Compound; Symmetry; Case; Functional; Remark; Result
Cd2AlNbS6; No. 146; biaxial ε_∥ = -0.75%, (11-20) plane; MACE-MPA-0 (machine-learned potential); -; "E_strained − E_unstrained 0.569 meV per atom; half-trace of the in-plane stress tensor (compression negative) -0.623 GPa"
InP; -; biaxial ε_∥ = -1%, (001) plane; PET-OMAD-S+D3(BJ) (machine-learned potential); -; "E_strained − E_unstrained 1.410 meV per atom; half-trace of the in-plane stress tensor (compression negative) -0.903 GPa"
chalcopyrite CuInS2; -; +1.5% [110] uniaxial strain, lateral dimensions fixed; CHGNet 0.3.0 (machine-learned potential); -; "E_strained − E_unstrained 0.965 meV per atom; uniaxial stress (+ tensile, − compressive) 0.902 GPa"
ZrSn3C4; P-43m; +1% uniaxial strain along [001]; RPBE; doubtful: it includes the strain energy of another functional's geometry; E_strained − E_unstrained -1.148 meV per atom
CoPdSi2; P21; -4.5% biaxial strain in the (001) plane, other dimensions held; PET-OMat-S (machine-learned potential); -; "E_strained − E_unstrained 74.39 meV per atom; half-trace of the in-plane stress tensor (compression negative) -23.70 GPa"
orthorhombic ZnGeN2; No. 33; under biaxial strain of +1% in the (001) plane, other dimensions fixed; PET-MAD-S 1.6 (machine-learned potential); -; "E_strained − E_unstrained 3.069 meV per atom; half-trace of the in-plane stress tensor (compression negative) 4.236 GPa"
TaNi3; Pmmn; -1.2% uniaxial strain along [001]; PET-OMat-S (machine-learned potential); -; "E_strained − E_unstrained 1.445 meV per atom; uniaxial stress (+ tensile, − compressive) -3.128 GPa"
TiNbN2; No. 123; under uniaxial strain of +2% in the [100] direction; r²SCAN; doubtful; E_strained − E_unstrained 3.534 meV per atom
Ta2NbC3; No. 71; -3.6% [100] uniaxial strain, lateral dimensions fixed; MACE-MPA-0 (machine-learned potential); -; "E_strained − E_unstrained 31.73 meV per atom; uniaxial stress (+ tensile, − compressive) -26.03 GPa"
HfSn3O8; No. 6; under uniaxial strain of -1.6% in the [100] direction; PBE; -; "E_strained − E_unstrained 0.150 meV per atom; uniaxial stress (+ tensile, − compressive) -0.098 GPa"
TlInN2; P3m1; +2% biaxial strain in the (10-10) plane, other dimensions held; PBE; -; "E_strained − E_unstrained 9.512 meV per atom; half-trace of the in-plane stress tensor (compression negative) 4.100 GPa"
CsO; Immm; +2% biaxial strain in the (100) plane; PBEsol; -; "E_strained − E_unstrained 2.216 meV per atom; half-trace of the in-plane stress tensor (compression negative) 0.792 GPa"
BaYCu2O5; P4/mmm; -2.25% biaxial strain in the (001) plane; r²SCAN; doubtful; E_strained − E_unstrained 15.06 meV per atom
CdZn2S3; R3; +2% biaxial strain in the (0001) plane; PET-MAD-S 1.6 (machine-learned potential); -; "E_strained − E_unstrained 5.994 meV per atom; half-trace of the in-plane stress tensor (compression negative) 2.262 GPa"
MgRuSn4; I4/mcm; +1.2% biaxial strain in the (001) plane; PBE; -; "E_strained − E_unstrained 2.950 meV per atom; half-trace of the in-plane stress tensor (compression negative) 1.818 GPa"
MgZn2O3; No. 8; biaxial ε_∥ = +2%, (001) plane; rigid-ion Morse (force field); -; "E_strained − E_unstrained 4.023 meV per atom; half-trace of the in-plane stress tensor (compression negative) 2.453 GPa"